DFT results

Ag₁₀TiHf [#139]
functional: optB88-vdW
remark: doubtful: it includes the strain energy of another functional's geometry
enthalpy of mixing ΔH_mix from the P4/mmm end members HfAg₅ and TiAg₅: -3.151 meV per atom